Simulation summary

- homogeneous gas reaction MoOCl4 + BCl3 → Mo(BCl2O)Cl5 (addition route): PW6B95-D3(BJ)//ωB97X-D3(BJ) (remark: not checked against measurements) enthalpy of the singlet transition state for step 1 of 2 relative to the separated reactants at 298 K 47.8 kJ mol⁻¹